{"compound": "CaBi2O4", "space_group": "C2/m", "method": "vdW-DF-C09", "formation energy from the elements [eV per atom]": -1.88}
{"compound": "Sr3Zn11", "space_group": "#71", "method": "r2SCAN", "formation energy from the elements [eV per atom]": -0.21}